| Crystal | System | Functional | Remark | Solute segregation energy, referenced to a substitutional site in bulk CuAl2 (negative values favour segregation) [eV] |
|---|---|---|---|---|
| Sn substituting on the Cu site at the (211) twin interface in the θ phase CuAl2 | substituting on the most open Cu site, one solute atom per 0.74 nm² | DFT (r2SCAN) | not checked against measurements; a lower, rearranged form isn't counted | -0.02 |